Simulation summary

According to r2SCAN meta-GGA, Gd2GeO5 (Pnma) (evaluated at temperature T = 600 K) has a 50% thermal conductivity accumulation frequency of 45 cm^-1 and a 90% thermal conductivity accumulation frequency of 147 cm^-1.
According to r2SCAN + SOC, MgNb4O10 (P1) (remark: The undoped crystal's own electrons and holes change the coefficient by 10 μV/K or more up to 10¹⁹ per cm³ at 600 K and up to 10²⁰ at 900 K, and the second set's often at heavier doping and lower temperature too. Those values, of which some even have their sign reversed, hang on the gap, and on giving electrons and holes the same relaxation time. r2SCAN usually makes a gap too narrow. HSE06 gives these bands a gap of 1.26 eV) has a σ/τ (undoped, best-conducting axis, 300 K) of 0.00020 ×10¹⁸ per Ω m s, a σ/τ (undoped, best-conducting axis, 600 K) of 0.10 ×10¹⁸ per Ω m s, a σ/τ (undoped, best-conducting axis, 900 K) of 0.92 ×10¹⁸ per Ω m s, an undoped σ/τ along the second-best conducting axis at room temperature of 0.00016 ×10¹⁸ per Ω m s, an undoped σ/τ along the second-best conducting axis at 600 K of 0.094 ×10¹⁸ per Ω m s and an undoped σ/τ along the second-best conducting axis at 900 K of 0.90 ×10¹⁸ per Ω m s.